PBE gives RhPS (Pmn21) a computed E_g^dir of 1.05 eV.
PBE0 predicts that HeNaCl (F-43m) has a computed E_g^dir of 7.60 eV, a mass per unit volume of 1.81 g cm⁻³ and an energy relative to competing phases of 202 meV/atom.
HSE06 predicts that Cs2SnF6 (P-3m1) has a computed E_g^dir of 8.00 eV and a mass per unit volume of 4.56 g cm⁻³.
HSE06 gives montroydite (HgO) a computed E_g^dir of 2.93 eV.
r2SCAN+rVV10 predicts that LiCaAl(OH)6 (P1) has a computed E_g^dir of 5.61 eV.
HSE06 gives Pr10Si6O20(CN2)N4 (P1) (remark: 4f levels left out) a computed E_g^dir of 4.61 eV.
HSE06 predicts that CsTl2Br2Cl (I4/mmm) has a computed E_g^dir of 3.66 eV.
r2SCANh gives Zn2SiSe4 (I-42m) a computed E_g^dir of 3.35 eV, a mass per unit volume of 4.70 g cm⁻³ and an energy relative to competing phases of 10 meV/atom.
r2SCAN0 predicts that Rb2BaCl4 (I-42d) has a computed E_g^dir of 7.64 eV, a mass per unit volume of 3.42 g cm⁻³ and an energy relative to competing phases of 8 meV/atom.
HSE06 predicts that LuAcCl6 (P42/m) has a computed E_g^dir of 5.98 eV.
Experimentally, BaThO3 (phase not stated) has a density of 7.66 g/cm³ (given as specific gravity). HSE06 gives BaThO3 (I4/mcm) a computed E_g^dir of 5.06 eV, a mass per unit volume of 7.59 g cm⁻³ and an energy relative to competing phases of 36 meV/atom.
HSE06 predicts that La2O2Te (I4/mmm) has a computed E_g^dir of 3.08 eV.
r2SCAN predicts that Tl2PtS3 (P21/m) has a computed E_g^dir of 1.03 eV.
HSE06 gives RbGa3S5 (I212121) a computed E_g^dir of 3.21 eV.
HSE06 predicts that Mg3ScBN4 (Cmcm) has a computed E_g^dir of 1.35 eV.
r2SCAN gives Cs2KOsO6 (Cmcm) a computed E_g^dir of 1.37 eV.